Computed values

glassy InGaZnO$_{4}$, O atom (neighbours Ga at 1.88 Å (which has 4 O), Zn at 2.09 Å (5 O), In at 2.21 Å (4 O), In at 2.36 Å (5 O); 3.15 Å from the defect) at an O vacancy (charge +1; the missing O was bonded to 2 In and 1 Zn; nearest metals In at 1.9 Å, In at 1.9 Å, Zn at 2.9 Å, Zn at 3.4 Å and Ga at 3.6 Å) | r²SCAN (remark: not checked against measurements; a learned potential made the glass; this form is never the stable one in HSE06) | isotropic ¹⁷O hyperfine constant a$_{iso}$: -76.0 MHz | ¹⁷O hyperfine principal value (smallest in magnitude): -59.0 MHz | ¹⁷O hyperfine principal value (intermediate in magnitude): -59.0 MHz | largest-magnitude principal component of the oxygen-17 hyperfine interaction: -110 MHz